Simulation summary

With LDA, we obtain for a thin (100)-oriented layer of CaPd₄In₂ intermetallic (around 12 Å in thickness, indices relative to the ordered structure's axes) a work function of 3.8 eV.

Calculations on a (100) film of Ir4Al (about 9 Å thick ({310} on the underlying cubic axes), with Pt for the outermost Ir) with BEEF-vdW yield a work function of 5.2 eV.

With r2SCAN, we obtain for the (10-11) surface of Cu6Zn (space group R-3) (12.7 Å film) a work function of 4.3 eV.

Calculations on a thin (100)-oriented layer of ScAu₈Ag₂ intermetallic (~14 Å thick, indexed on the ordered crystal's axes, outermost Ag replaced by Zn) with vdW-DF3-opt2 yield a work function of 4.7 eV.

Calculations on the (101) surface of Ir2AuSi2 (space group I4/mmm) (10.4 Å film) with HSE06 yield a work function of 4.6 eV.

Calculations on the (1 1 0) surface plane of MgLa₂Zn intermetallic (space group Fm3̄m, No. 225) (film thickness 13.4 Å) with PBEsol yield a work function of 3.3 eV.

With vdW-DF2, we obtain for the (112̄0) surface plane of Co₃PdNi₂ intermetallic (space group P6̄m2, No. 187) (film thickness 6.3 Å) a work function of 5.0 eV.

With EV93, we obtain for the (001) surface of Fe2Co3Pt4 (space group C2/m) (7.5 Å film) a work function of 3.8 eV.

With HSE06, we obtain for a (010) film of Hf3Pd2NiGaAl2 (about 12 Å thick ({10-10} on the underlying hexagonal axes), with Cu for the outermost Pd) a work function of 3.9 eV.

Calculations on the (1 1 0) surface plane of Mo₂RhNi intermetallic (space group Pmmm, No. 47) (film thickness 4.4 Å) with LDA yield a work function of 5.2 eV.

With PBEsol, we obtain for the (1 1 0) surface plane of Ta₅Mo₄Pt intermetallic (space group P4/mmm, No. 123) (film thickness 9.1 Å) a work function of 4.7 eV.

With LDA, we obtain for a thin (110)-oriented layer of Hf₂NbGa intermetallic (around 7 angstroms thick, outermost gallium swapped out for aluminum) a work function of 4.6 eV.

With HSE06, we obtain for the (110) surface of YbPtSb (space group F-43m) (11.5 Å film) a work function of 3.7 eV.

Calculations on a thin (100)-oriented layer of MnCoSn₄ intermetallic (film thickness ~10 Å) with HSE06 (remark: doubtful) yield a work function of 4.2 eV.

Calculations on the (0 0 1) surface plane of Ca₂In₂Bi₃ intermetallic (space group C2/m, No. 12) (film thickness 10.5 Å) with r²SCAN+D3(BJ)+SOC yield a work function of 4.1 eV.

With r2SCAN, we obtain for a (10-10) film of Zr3O (about 8 Å thick, with S for the outermost O) a work function of 3.2 eV.

With LDA, we obtain for a thin (101̄0)-oriented layer of Ca₃PtAl₃Sn₂ intermetallic (around 12 Å in thickness, indices relative to the ordered structure's axes) a work function of 3.5 eV.

Calculations on a nanosheet of tantalum selenide (Ta₂Se) (space group P4/nmm, No. 129) (1-layer slab) with r²SCAN+D3(BJ) yield a work function of 3.7 eV.

With PBEsol, we obtain for the (101̄0) surface plane of Cu₂Al intermetallic (space group P3̄m1, No. 164) (film thickness 14.2 Å) (remark: doubtful: the cells may differ in a second way, such as a distortion that only some of them made, so their differences needn't come from the stated change) a work function of 4.4 eV.

With HSE06, we obtain for a thin (110)-oriented layer of Sc₂ZnGa intermetallic (film thickness ~9 Å) a work function of 3.9 eV.

With PBEsol, we obtain for the (1 1 0) surface plane of VW₃ intermetallic (space group Fm3̄m, No. 225) (film thickness 4.4 Å) a work function of 4.8 eV.

Calculations on the (10-10) surface of Ca6NiAs2 (space group P-62m) (13.6 Å film) with r²SCAN+rVV10 yield a work function of 2.5 eV.

With HSE06, we obtain for the (1 0 0) surface plane of Ta₈Pd intermetallic (space group I4/mmm, No. 139) (film thickness 4.8 Å) a work function of 3.7 eV.

With LDA, we obtain for the (101̄0) surface plane of Nb₂IrCo₃ intermetallic (space group P6₃/mmc, No. 194) (film thickness 12.3 Å) a work function of 4.2 eV.

With LDA, we obtain for AgSbSe(0 1 0) surface (space group Pnma, No. 62) (film thickness 10.7 Å) a work function of 5.0 eV.

With r²SCAN+D3(BJ)-ATM+SOC, we obtain for the (10-10) surface of TaW4Mo (space group P-3m1) (11.7 Å film) a work function of 4.3 eV.

Calculations on a thin (001)-oriented layer of Ti₃SiC (~12 Å thick, indexed on the ordered crystal's axes, outermost Ti replaced by Ta) with r2SCAN yield a work function of 4.2 eV.

With r2SCAN, we obtain for the (001) surface of La2IrRhB2N2 (space group P-4m2) (7.5 Å film) a work function of 1.8 eV.

With SOGGA, we obtain for a nanosheet of zirconium monochloride a work function of 4.4 eV.

Calculations on the (001) surface of Ti4SnTe8 (space group F-43m) (5.6 Å film) with r2SCAN (remark: doubtful) yield a work function of 5.0 eV.

With r2SCAN, we obtain for a thin (001)-oriented layer of calcium scandium oxide (Ca₂ScO₃) (~10 Å thick ({110} of the parent cubic lattice), outermost Ca replaced by Sr) a work function of 3.2 eV.

With r2SCAN, we obtain for rhombohedral perovskite LaNiO₃(112̄0) surface (film thickness 8.1 Å) a work function of 5.8 eV.